Crystal, Space group, Theory, "Eg (PBEsol, f bands excluded, Hubbard-I valence) [eV]"
DyLu3Hg4, Im-3m, DFT (PBEsol), 0.0